Simulation summary

- GeCO2Cl (C2/m): r²SCAN average distance from the Ge site to its 4 nearest neighbors 2.314 Å
- In2ZnGeN4 (Pm): r²SCAN average distance from the Ge site to its 4 nearest neighbors 1.923 Å
- ZnAg2GeS3Te (Cm): r²SCAN average distance from the Ge site to its 4 nearest neighbors 2.337 Å
- GeTe2 (P21/c): r2SCAN+D3(BJ) average distance from the Ge site to its 4 nearest neighbors 2.604 Å
- Bi2Ge2O7 (C2/m): HSE06 average distance from the Ge site to its 4 nearest neighbors 1.752 Å
- Ge3CO8 (C2): PBEsol average distance from the Ge site to its 4 nearest neighbors 1.766 Å
- ZnCu2GeSeSTe2 (Cm): r²SCAN average distance from the Ge site to its 4 nearest neighbors 2.492 Å
- ordered Ge0.5Si0.5O2 (C2221): r²SCAN (remark: doubtful: two programs disagree under PBEsol) average distance from the Ge site to its 4 nearest neighbors 1.738 Å
- Cu2GeSTeSe (P21): r²SCAN average distance from the Ge site to its 4 nearest neighbors 2.425 Å
- Ga3GeCN3 (Pm): r²SCAN average distance from the Ge site to its 4 nearest neighbors 1.915 Å
- BeBaGeO4 (Cm): HSE06 average distance from the Ge site to its 4 nearest neighbors 1.743 Å